Task: estimate the r2SCAN+rVV10 result for WAg3 [Pm-3m, No. 221].
Answer: mean density of states in a window of roughly ±0.2 eV centred on E_F 2.082 states/eV per atom and average Fermi velocity 1.826 10⁵ m/s

Q: What does r2SCAN+rVV10 give for WTaSiGe3 [C2, No. 5]?
A: The mean density of states in a window of roughly ±0.2 eV centred on E_F is 0.395 states/eV per atom.

Task: estimate the PBEsol+D3(BJ) result for MgCdHg2S4 [P4mm, No. 99].
Answer: mean density of states in a window of roughly ±0.2 eV centred on E_F 0.248 states/eV per atom

Task: estimate the DFT (LDA) result for SnSe2 [R-3m] (on the lattice of PtSe2).
Answer: mean density of states in a window of roughly ±0.2 eV centred on E_F 0.137 states/eV per atom